InGa2N3 (Cmc21) / derived from a search for surface states (r2SCAN) (remark: may differ on a face or cut of like energy) / surface-to-bulk band gap ratio (semilocal DFT) 88 %
Ta6Al7 (R-3m), interstitial O / r2SCAN / binding energy of a single interstitial O atom 2.48 eV / change in cell volume induced by one extra oxygen atom 9.4 Å3 / M_tot(host cell + one O atom) − M_tot(host cell) 0.00 Bohr magnetons
cubic Al16 Ru7 Zr6 (111) surface (Fm-3m) / r2SCAN+rVV10 / γ_surf 2.2 J/m²
hexagonal Co3 Fe1 Nb2 (11-20) surface (P6₃/mmc) / r2SCAN / γ_surf 2.6 J/m²
rhombohedral C1 O1 Zr6 (R32) / r2SCAN / shear modulus G 60 GPa / Young modulus 156 GPa
tetragonal La1 Ni2 Si2 (112) surface (I4/mmm) / r2SCAN (remark: on (112), with the saddle 0.35 eV below the gas) / H₂O dissociation barrier starting from the gas-phase molecule at the r2SCAN level 0.00 eV
monoclinic As7 Ge4 In1 Rb2 (Cm) / r2SCAN / enthalpy of formation -0.3 eV per atom
orthorhombic C₆H₄B₂O₄ (Pbca) / r2SCAN+rVV10 / enthalpy of formation -0.6 eV per atom
tetragonal N4 Zn1 Zr8 (I4/m), F at an interstitial site (Fᵢ) / r2SCAN / binding energy of a single interstitial F atom 3.80 eV / change in cell volume induced by one extra fluorine atom 8.8 Å3 / M_tot(host cell + one F atom) − M_tot(host cell) 0.00 Bohr magnetons
trigonal Al35 N36 Ru1 (P3m1) / r2SCAN / volume per atom 10 Å³/atom
hexagonal Ag3 Ba1 Te3 (P6₃/m) / r2SCAN+rVV10 / volume per atom 32 Å³/atom
orthorhombic Cu2 La1 Sb2 (Cmcm) / r2SCAN / volume per atom 22 Å³/atom
monoclinic Al1 Cs1 Se2 (010) surface (C2/c) / r2SCAN+rVV10 / ionization potential (IP) 4.6 eV
trigonal Br2 Eu2 P1 (0001) surface (P-3m1) / r2SCAN+rVV10 / work function φ 5.5 eV
AgCuZrTe3 (C2/m) / HSE06 / calculated band gap E_g 0.7 eV
hexagonal Ir1 Ti1 Zn1 (10-13) surface (P6₃/mmc) / r2SCAN / work function φ 4.1 eV
Cr2GaC (P63/mmc), (10-10) surface / r2SCAN / molecular N₂ adsorption energy (DFT, r2SCAN) -0.79 eV
titania-II (021) surface / r2SCAN+rVV10 / γ_surf 1.4 J/m² [experimental value: TiO2 (rutile, P42/mnm): mean surface energy 2.2 J/m² (calorimetry)]
Ti3Zn2N (P4132), (111) surface / BEEF-vdW, on RPBE's structures / H adsorption energy (BEEF-vdW) -1.06 eV
tetragonal Ba5 O4 (310) surface (I4/m) / r2SCAN / work function φ 2.3 eV
MnCo7 (Fm-3m) / r2SCAN / calculated band gap E_g 0.0 eV
BaCoSiO4 (P63) / HSEsol (remark: the magnetic order is undecided) / maximum on-site magnetic moment 2.48 Bohr magnetons / saturation magnetization 0.00 T / energy of the lowest non-ferromagnetic order relative to the ferromagnetic state -2 meV per magnetic atom
rhombohedral Ni1 O2 Pt1 (R-3m) / r2SCAN / total magnetic moment per atom 0.3 μB/atom
monoclinic B1 N4 Zr5 (31-2) surface (C2/m) / r2SCAN / γ_surf 1.6 J/m²
InSb7(PO4)8 (Cm) / G0W0 with spin-orbit coupling / calculated band gap E_g 5.1 eV
CsBSe3 (P21/c) / DD-RSH-CAM with spin-orbit coupling / calculated band gap E_g 3.6 eV
triclinic Ba5 Ir4 O18 Sn1 (P1) / r2SCAN (remark: the magnetic order is undecided) / maximum on-site magnetic moment 0.97 Bohr magnetons / saturation magnetization 0.10 T / energy of the lowest non-ferromagnetic order relative to the ferromagnetic state -33 meV per magnetic atom
tetragonal Co4 Pt1 (I4/m) / r2SCAN+rVV10 / density 12.19 g/cm^3 / signed distance to the hull of all other phases (positive above) 59 meV/atom / cohesive energy (E_coh) 5.25 eV per atom / DOS at the Fermi level 0.93 per eV per atom
trigonal Al15 O48 Ru1 W8 (P312) / HSE06 / density 6.79 g/cm^3 / signed distance to the hull of all other phases (positive above) 76 meV/atom
Mo2CuP (C2/m), (001) surface, slab: large / learned potential, on a structure that it relaxed and DFT didn't / E_ads(N) from an ML potential on its own relaxed geometry without DFT relaxation -1.67 eV / E_ads(O) from an ML potential on its own relaxed geometry without DFT relaxation -1.22 eV / nitrogen adsorption energy minus oxygen adsorption energy from a machine-learning force field (MLFF), on an MLFF-optimised structure not optimised by DFT -0.447 eV
hexagonal C1 Se1 Y2 (20-21) surface (P6₃/mmc) / r2SCAN+rVV10 / γ_surf 1.4 J/m²
rhombohedral Bi1 La3 S6 (R-3) / the RPA on formation and cohesion (on r2SCAN's orbitals) / RPA formation energy -1.84 eV per atom